Calculations on a self-trapped electron in Ag2MgSnS4 [I-4] with r²SCAN (remark: no self-trapped carrier was found) yield a polaron stabilization energy of 0.00 eV. With r²SCAN, we obtain for a neutral Li vacancy in Li2Pd [P6/mmm] (Li-rich) (remark: Another defect let the crystal relax to a form that is 4 meV per atom lower, so the crystal may be unstable, though in a metal so small a gain may come from the sampling of k-points) a defect formation energy (no ionic relaxation) of 1.02 eV and a variation of the total magnetic moment of 0.0 Bohr magnetons. Calculations on a N vacancy in Y2ScN3 [Immm] (4j, frac. coords. 0.5 0 0.16) with r²SCAN with HSE06 band edges (remark: further charges may be stable; By its imaginary polar vibration the perfect crystal would distort at 0 K, and these numbers are for the undistorted form; Its formation energy is below zero at every Fermi level, so either the crystal takes up this defect in bulk, or a competing phase that would limit it isn't listed) yield a (+3/+2) level relative to the valence band maximum of 0.27 eV and a (+3/+2) level's depth below the conduction band minimum of 0.77 eV. With r²SCAN, we obtain for a (001)-oriented Sc2Mg2AgAu2Zn surface [P-4m2] (outermost layer AgAu, subsurface ScMg) an E_vac − EF of 4.24 eV. Calculations on In vacancy in In2AlAs3 [I-4m2] with r²SCAN+rVV10 with HSE06 band edges (remark: further charges may be stable) yield an E_ZPL (hole capture, initial charge -1) of 0.61 eV, a relaxation energy E_rel (hole capture, initial charge -1) of 0.25 eV, an average phonon energy ⟨ħω⟩ for hole trapping at a defect of charge -1 of 13 meV, a lower bound on the Huang–Rhys factor S for hole capture in charge state -1 of 20.1, a classical energy barrier for hole capture by multiphonon emission at charge -1 of 0.12 eV and a luminescence band maximum for radiative capture of a hole by the defect with charge -1 of 0.35 eV. Calculations on a Ti vacancy in In2TiO5 [Pnma] (growth conditions most conducive to defect formation) with r²SCAN with HSE06 band edges yield a formation energy in the +4 charge state with the Fermi level at the valence band maximum of 0.76 eV, a formation energy in the +3 charge state with the Fermi level at the valence band maximum of 1.44 eV, a formation energy in the +1 charge state with the Fermi level at the valence band maximum of 4.44 eV, a formation energy in the 0 charge state with the Fermi level at the valence band maximum of 6.30 eV, a formation energy in the -1 charge state with the Fermi level at the valence band maximum of 8.32 eV and a formation energy in the -4 charge state with the Fermi level at the valence band maximum of 15.74 eV. Calculations on a (100)-oriented thiospinel NiCo2S4 surface (outermost layer Ni, subsurface 2 S) with r²SCAN yield an E_vac − EF of 5.30 eV. Calculations on the (111) surface of Pd2ZrGa [Fm-3m] (ending in Pd over Zr and, on the other side, ending in Ga over Pd) with r²SCAN yield a mean E_surf of 1.67 J m-2 and an average tensile surface stress (τ11 + τ22)/2 of -0.7 N/m. Calculations on a neutral Nb vacancy in Gd3NbO7 [Cmcm] (Nb-rich) with r²SCAN yield a defect formation enthalpy ΔHf of 14.50 eV. With r²SCAN+rVV10 with HSE06 band edges, we obtain for substitutional Sn on the Ga site in AgGaSiSe4 [I-4] (growth conditions most conducive to defect formation) a formation energy in the +1 charge state with the Fermi level at the valence band maximum of -0.59 eV, a formation energy in the 0 charge state with the Fermi level at the valence band maximum of 0.79 eV and a formation energy in the -1 charge state with the Fermi level at the valence band maximum of 2.31 eV. With r²SCAN with HSE06 band edges, we obtain for substitutional Si on the O site in o-HfO2 [Pca2_1] (Wyckoff site 4a, (x, y, z) = (0.13, 0.43, 0.36), atomic chemical potentials minimizing the defect formation energy) (remark: further charges may be stable) a formation energy in the +4 charge state with the Fermi level at the valence band maximum of -8.50 eV, a formation energy in the +3 charge state with the Fermi level at the valence band maximum of -4.83 eV, a formation energy in the +1 charge state with the Fermi level at the valence band maximum of 2.07 eV, a formation energy in the 0 charge state with the Fermi level at the valence band maximum of 5.98 eV, a formation energy in the -1 charge state with the Fermi level at the valence band maximum of 10.61 eV and a formation energy in the -2 charge state with the Fermi level at the valence band maximum of 15.13 eV. With r²SCAN, we obtain for the (100) surface of La2MgZnSe5 [Cmc21] (ending in La2MgZnSe5 over La2MgZnSe5, from the bulk band edges) a conduction band minimum below the vacuum level of 3.35 eV. Calculations on a (10-11)-oriented LaNi4B surface [P6/mmm] (outermost layer a half-occupied layer of La, subsurface Ni) with r²SCAN yield a surface energy per unit area of 1.75 J m-2. With HSE06, we obtain for a randomly substituted solid solution of (Ta0.875Nb0.125)2O5 [C2/c] a computed band gap of 4.52 eV. With r²SCAN+rVV10 with HSE06 band edges, we obtain for substitutional Zr on the Y site in RbYS2 [R-3m] (growth conditions most conducive to defect formation) (remark: further charges may be stable) a formation energy in the +1 charge state with the Fermi level at the valence band maximum of -2.14 eV, a formation energy in the 0 charge state with the Fermi level at the valence band maximum of 0.37 eV and a formation energy in the -1 charge state with the Fermi level at the valence band maximum of 3.76 eV. Calculations on the (010) surface of ScVPt2Sn2 [Pmn21] (ending in VPtSn over Pt, from the bulk band edges) with r²SCAN yield an IP of 4.67 eV. With r²SCAN with HSE06 band edges, we obtain for substitutional F on the O site in Y6WO12 [R-3] (Wyckoff position 18f (0.03, 0.22, 0.4), at the chemical potential limit most favorable to the defect) a midgap formation energy of -0.73 eV. With r²SCAN with HSE06 band edges, we obtain for a Cu vacancy in roquesite (CuInS2) (growth conditions most conducive to defect formation) a midgap formation energy of 0.26 eV. With r²SCAN+rVV10, we obtain for a (010)-oriented KTlBr4 surface [Pnna] (outermost layer a half-occupied layer of K, subsurface Br) an out-of-plane displacement of outer potassium atoms (positive away from the slab centre) of -0.41 angstrom. Calculations on a (001)-oriented EuAu2Si2 surface [I4/mmm] (outermost layer a half-occupied layer of Eu, subsurface Si) with r²SCAN yield a sphere-integrated magnetic moment of the topmost europium atoms of 6.84 Bohr magnetons. Calculations on Al on Sn's site in chalcopyrite ZnSnN2 [I-42d] with HSE06 yield an acceptor ionization energy (0/-1) of 0.05 eV and a (0/-1) level's depth below the conduction band minimum of 1.12 eV. Calculations on a (110)-oriented FeNiP6 surface [C2/m] (outermost layer P, subsurface 2 P) with r²SCAN yield an E_vac − EF of 5.09 eV. Calculations on a (10-14)-oriented MnHfO3 surface [R-3] (outermost layer O, subsurface 2 O, from the bulk band edges) with HSE06 yield an IP of 6.71 eV. With r²SCAN, we obtain for the (100) surface of Zr3In [Pm-3m] (ending in ZrIn over 2 Zr) an E_vac − EF of 3.65 eV. Calculations on a (110)-oriented Mg2CoRh5B2 surface [P4/mbm] (outermost layer 2 Co, subsurface MgRh2 and, on the other side, outermost layer MgRh2, subsurface B) with r²SCAN yield a mean E_surf of 2.10 J m-2 and an average tensile surface stress (τ11 + τ22)/2 of 2.1 N/m. Calculations on Zr on Si's site in Si2ON2 [Cmc21] (in the growth that favours it most) with r²SCAN with HSE06 band edges yield a midgap formation energy of 2.50 eV. Calculations on a randomly substituted solid solution of (La0.1Bi0.9)2Sn2O7 [Fd-3m] with r²SCAN (remark: The cell didn't keep the structure that is given, since the atoms of one kind of site moved 0.35 Å together, so its values are those of a distorted form) yield an energy of mixing of -19.0 meV atom⁻¹, an interaction parameter Ω of -1.159 eV per shared site, a ρ of 8.12 g/cm3 and a relative volume deviation from Vegard's law of 2.5 %. With r²SCAN with HSE06 band edges, we obtain for substitutional Al on the Zn site in defect chalcopyrite ZnGa2S4 [I-4] (growth conditions most conducive to defect formation) a formation energy in the +1 charge state with the Fermi level at the valence band maximum of -1.89 eV and a formation energy in the -1 charge state with the Fermi level at the valence band maximum of 4.89 eV. With r²SCAN+rVV10 with HSE06 band edges, we obtain for Sb on the Sn site in chalcopyrite ZnSnSb2 a no. of unpaired electrons for defect charge +1 of 0.00 and a no. of unpaired electrons for defect charge 0 of 1. With r²SCAN with HSE06 band edges, we obtain for substitutional Li on the Ca site in rock-salt CaS [Fm-3m] (growth conditions most conducive to defect formation) (remark: further charges may be stable) a midgap formation energy of 0.18 eV. With r²SCAN with HSE06 band edges, we obtain for a Sn vacancy in SrCaSn [Pnma] (remark: further charges may be stable) an E_ZPL (hole capture, initial charge +1) of 0.39 eV, a relaxation energy E_rel (hole capture, initial charge +1) of 0.19 eV, an average phonon energy ⟨ħω⟩ for hole trapping at a defect of charge +1 of 19 meV, a lower bound on the Huang–Rhys factor S for hole capture in charge state +1 of 10.0 and a classical energy barrier for hole capture by multiphonon emission at charge +1 of 0.05 eV. Calculations on Sr4PdTl3 [P4/mmm] with r²SCAN yield a DOS at EF with SOC of 0.21 per eV per atom.